First-principles data

crystal & symmetry & system & functional & remark & VBM depth below vacuum [eV] \\
\hline
cesium rubidium lanthanum fluoride CsRb2LaF6 & C2/m & (010) facet, 7.0-Å-thick slab & r²SCAN & - & 6.8 \\
SrCuP & P-6m2 & (11-20) surface, 6.1 Å film & HISS+SOC & doubtful: this k-mesh is coarse for a metal & 3.9 \\
Pb6Se5Te & P-3m1 & (10-10) facet, 7.5-Å-thick slab & r²SCAN & - & 5.2 \\
indium gallium telluride InGaTe3 & P21/c & (001) facet, 11.0-Å-thick slab & r²SCAN & - & 5.3 \\